First-principles data

When Ca5Mg4Al [P4/mmm] is calculated with DFT (PBEsol), the mean density of states in a window of roughly ±0.4 eV centred on E_F is 0.756 states/eV per atom.

We ran DFT (PBEsol) on a Fe5Al4Si(110) slab [P4/mmm] (6.0 Å thick film) and found that its avg. NN distance r_NN is 2.408 Å, its geometric slab thickness excluding atomic radii is 4.272 Å and its shortest interatomic distance is 2.311 Å.

When Au substituting for Pd (site 2 of 5) in ScPd14Zn [P4/mmm] (7.14% Au) is calculated with DFT (PBEsol), the mean density of states in a window of roughly ±0.4 eV centred on E_F is 0.981 states/eV per atom.

When the (100) surface of SrBe2PAs [I4mm] (3.7 Å film) is calculated with DFT-LDA (remark: doubtful: the cells may differ in a second way, such as a distortion that only some of them made, so their differences needn't come from the stated change), the E_vac − E_CBM is 3.3 eV.

We ran r2SCAN meta-GGA on an Ag3ZnIn3(0001) slab [P63/mmc] (8.9 Å thick film) and found that its E_surf is 0.7 J m-2.

We ran r2SCAN meta-GGA on Sc6ZrSe8 [I4/mmm] and found that its unit-cell parameter a is 7.672 Å and its unit cell dimension c is 10.87 Å.

When a ZrCoGe(010) slab [Pnma] (7.8 Å thick film) is calculated with r2SCAN meta-GGA, the avg. NN distance r_NN is 2.426 Å, the geometric slab thickness excluding atomic radii is 6.320 Å and the shortest interatomic distance is 2.311 Å.

When a neutral C vacancy defect (Vac(C)) (site 3 of 3) in Ta5Ti3C8 [C2/m] (32-atom simulation cell, with respect to the elemental phases) is calculated with HSE06 hybrid DFT (remark: doubtful: it includes the strain energy of another functional's geometry), the ΔE_f is 0.7 eV.

When VWO4 [I41md] is calculated with WC (remark: doubtful: it includes the strain energy of another functional's geometry), the ΔH_f is -2.3 eV/atom.

When ZnHgGe2P2As2 [P1] is calculated with DFT (PBEsol) (remark: doubtful: the gap is so narrow that the bands may be inverted), the hole conductivity effective mass (directional harmonic mean) is 0.151 m_e.

We ran r2SCAN meta-GGA on an IrNiO4(110) slab [I41md] (4.4 Å thick film) (remark: doubtful: the cell isn't fully relaxed) and found that its valence band maximum below the vacuum level is 6.5 eV.

We ran OFR2 on a neutral Al antisite on the Y site (Al(Y)) (next to 2 Al and 5 Ga) in Y4Ga3Al [Pmm2] (32-atom simulation cell, with respect to the elemental phases) (remark: doubtful: it includes the strain energy of another functional's geometry) and found that its ΔE_f is 1.9 eV.

We ran DFT (PBEsol) on a neutral N vacancy defect (Vac(N)) (next to 3 Al and 1 Ga) in YGaAl6N8 [P-42m] (32-atom simulation cell, with respect to the elemental phases) and found that its ΔE_f is 4.9 eV.

When CdZnSiGeAs4 [I-4] is calculated with PET-OMat-S (machine-learned potential), the bulk modulus K is 58 GPa.

We ran r2SCAN meta-GGA on a neutral O vacancy defect (Vac(O)) in Ba4Bi2O [P21/m] (periodic cell with 28 atoms) and found that its avg. 1NN radial relaxation around the defect (+ outward, − inward) is 0.146 Å and its maximum host-atom displacement Δr_max is 0.223 Å.

We ran HSE06 hybrid DFT on CoSi63 [R3] (remark: doubtful) and found that its calculated widest DOS gap near the Fermi level E_F is 0.275 eV and its calculated occupied-unoccupied gap is 0.000 eV.

We ran PET-OMat-S (machine-learned potential) on HgPb3Te4 [Pm-3m] and found that its V/N is 34 Å^3/atom.

We ran v2-sregTM on a neutral Ge vacancy in SrRuGe3 [P63/mmc] (30-atom cell) (remark: doubtful: the average over energy may be far from the value at the Fermi level itself, and can even change the other way) and found that its mean density of states in a window of roughly ±0.4 eV centred on E_F is 0.382 states/eV per atom.

In the lab, ZnS (wurtzite, P63mc) shows a hole mass of 0.6 m_e. When ZnS [Cm] is calculated with r2SCAN meta-GGA, the hole conductivity effective mass (directional harmonic mean) is 0.432 m_e.

When a TiSi2C3(11-20) slab [P3m1] (7.8 Å thick film) is calculated with r2SCAN meta-GGA, the valence band maximum below the vacuum level is 4.7 eV.

When a neutral Pd vacancy defect (Vac(Pd)) in Ba3Pd2Ag7 [C2/m] (periodic cell with 36 atoms) is calculated with r2SCAN meta-GGA, the mean density of states in a window of roughly ±0.4 eV centred on E_F is 0.443 states/eV per atom.

When a Mn3C2(0001) slab [R-3c] (4.4 Å thick film) is calculated with DFT (PBEsol), the E_vac − E_F is 5.4 eV.

We ran HSE06 hybrid DFT on a neutral Ti vacancy defect (Vac(Ti)) (site 2 of 2) in Ti2AlN [R3m] (28-atom simulation cell, with respect to the elemental phases) (remark: doubtful: it includes the strain energy of another functional's geometry) and found that its ΔE_f is 3.5 eV.

When a Fe dopant on a Si site (Fe(Si)) in alpha-cristobalite SiO2 [P41212] (12.5% Fe doping) is calculated with r2SCAN meta-GGA, the unit-cell parameter a is 4.968 Å, the unit cell dimension c is 7.017 Å, the doped-site bond distance d_avg, averaged over the 4 nearest neighbours is 1.765 Å and the ΔV/V (per-atom volumes) is 0.488 %.

We ran DFT-LDA on the (110) surface of IrCoGa2 [P4/mmm] (4.2 Å film) and found that its total magnetic moment per atom is 0.3 μ_B/atom.

When a Se dopant on a Mg site (Se(Mg)) in MgCu2SiS4 [Pmn21] (1 in every 4 substituted) is calculated with HSE06 hybrid DFT, the unit-cell parameter a is 7.764 Å, the b is 6.373 Å, the unit cell dimension c is 6.227 Å, the doped-site bond distance d_avg, averaged over the 4 nearest neighbours is 2.661 Å and the ΔV/V (per-atom volumes) is 1.492 %.

We ran rVV10 on a 2D slab of MnPSe4 [C2/m] (1L) and found that its avg. NN distance r_NN is 2.471 Å, its distance between the outermost atomic planes is 2.870 Å, its unit-cell parameter a is 3.537 Å and its b is 6.199 Å.

We ran DFT (PBEsol) on a neutral Zn vacancy defect (Vac(Zn)) (next to 2 Ag, 2 Hf and 7 Zn) in HfAgZn14 [Amm2] (32-atom simulation cell, with respect to the elemental phases) and found that its ΔE_f is 0.9 eV.

When a Hf2VZn(110) slab [P4/mmm] (6.9 Å thick film) is calculated with DFT (PBEsol) (remark: doubtful), the total magnetic moment per atom is 0.2 μ_B/atom.

We ran HSE06 hybrid DFT on the neutral Li interstitial (Li(i)) in In2GaAl2As5 [Imm2] (periodic cell with 30 atoms) and found that its calculated widest DOS gap near the Fermi level E_F is 1.271 eV and its calculated occupied-unoccupied gap is 0.000 eV.

We ran r2SCAN meta-GGA on a Nb dopant on a W site (Nb(W)) in WO3 [P212121] (1 in every 8 substituted) and found that its calculated occupied-unoccupied gap is 0.000 eV.

We ran r2SCAN meta-GGA on a vanadium dopant on a Sn site in Cd2SnO4 [Pbam] (1 in every 4 substituted) and found that its total spin moment m_s of the cell is 1 μB and its largest atomic spin magnetic moment is 0.863 μB.